Calculated properties

r²SCAN+rVV10 predicts that indium monosulfide (space group R-3m) has an exfoliation energy normalised by in-plane area of 15.7 meV/Å², an E_exfol/atom of 51 meV/atom, an ionisation energy I of the free-standing layer of 6.65 eV and an electron affinity (EA) of a single layer of 4.43 eV. r²SCAN on a learned potential's paths gives silver diffusion via vacancies in alpha-silver gallium oxide (ion charge: 1, path: the easiest) an activation energy for migration of 0.54 eV. HSE06 predicts that the silicon–yttrium complex (Si_Hf–Y_Hf) in hafnium oxide (space group Pca2_1) (remark: the host may rearrange around Si_Hf–Y_Hf(+1)) has a total magnetic moment in charge state +1 of 2 μ_B. r2SCAN gives the (110) surface of TiMo5Si2 (space group P-4m2) (ending in half a plane of Si over 2 Mo) an E_vac − E_F of 4.61 eV. r2SCAN gives the (210) surface of HfVP (space group Pnma) (ending in P over Hf) an E_vac − E_F of 4.00 eV. r²SCAN+rVV10 predicts that the Hg2(H4TeO6)(H6TeO6)·2H2O (010) surface (space group P-1) (outermost layer O, subsurface H (out of HO), H, O (out of HO), O, H (out of HO), H2Te, O (out of HO) and O, from the bulk band edges) has a valence band maximum below the vacuum level of 6.55 eV. r²SCAN+rVV10 with HSE06 band edges gives Dy on Ag's site in BaAgTeF (space group P4/nmm) (remark: 4f levels left out) a (2+/+) thermodynamic transition level above the valence band edge of 1.62 eV, a (2+/+) thermodynamic transition level below the conduction band edge of 0.90 eV, a (+/0) thermodynamic transition level above the valence band edge of 1.71 eV, a (+/0) thermodynamic transition level below the conduction band edge of 0.81 eV, a (0/-) thermodynamic transition level above the valence band edge of 2.18 eV and a (0/-) thermodynamic transition level below the conduction band edge of 0.34 eV. r²SCAN with HSE06 band edges gives an yttrium vacancy in tetragonal yttrium oxyfluoride a free-to-bound emission linewidth at room temperature (electron capture in charge state -2) of 0.72 eV. r2SCAN predicts that a (100)-oriented surface of strontium platinum silicide (Sr3Pt4Si2) (space group C2/m) (outermost layer half a plane of Sr, subsurface Sr and PtSi) has a mean of the two principal surface stresses (tension positive) of 0.5 N/m. r²SCAN+rVV10 predicts that BaSrZnGa intermetallic (space group R3m) has an E_form of -0.34 eV atom⁻¹. HSE06 predicts that the arsenic–arsenic complex (As_Si–As_Si) in 4H-silicon carbide (space group P6_3mc) (remark: a level of As_Si–As_Si(0) may be missing) has an E_bind for (As_Si-As_Si)^{×} formed from As_Si^{•} + As_Si^{•} + 2 e⁻ (positive if bound) of -0.19 eV. r²SCAN with HSE06 band edges predicts that an aluminum interstitial in magnesium aluminate (space group Cmcm) (remark: further charges may be stable) has an emission FWHM at room temperature for hole capture in charge state +1 of 0.92 eV. HSE06 gives Er2Te5O13 (space group P-1) (remark: 4f levels left out) a theoretical band gap energy E_g of the free-standing monolayer of 4.35 eV. r²SCAN+rVV10 predicts that Al and In on each other's sites in In7AlAs8 (space group F-43m) (charge: 0) has an energy cost of swapping two nearby atoms of -0.20 eV. HSE06 predicts that a configurationally random alloy of AlxB1−xN (x = 0.75) (space group P6_3mc) has a theoretical bandgap of 4.90 eV. r²SCAN with HSE06 band edges predicts that Al on Si's site in chalcopyrite MgSiP2 (space group I-42d) (remark: further charges may be stable) has a (0/-) thermodynamic transition level above the valence band edge of 0.23 eV and a (0/-) thermodynamic transition level below the conduction band edge of 1.77 eV.